Within optB88-vdW//r2SCAN+rVV10, MoCl5 adsorbed on a full inhibitor layer of butanethiol (bound by BuSH + F* → C4H9S* + HF; 4.2 per nm²) on amorphous HfO2 with 6.7 F per nm² (1.19 nm² cell) (remark: not checked against measurements; one patch of a glass that a learned potential made; the slab has a lower form) is found to have a molecular adsorption energy (negative if bound) of -0.96 eV.